hexagonal La2Be2GeSi (#186) by PBEsol, at 300 K with vibrations => atomic volume at 300 K with phonon contributions (PBEsol) 20.17 A^3/atom